Computed values

1. CaMoO4 in I41/a, on the lattice of SrMoO4: LDA hole mass (harmonic mean over directions) 2.298 m_e
2. RuRh in P-3m1: PBEsol elastic Debye temperature 488.6 K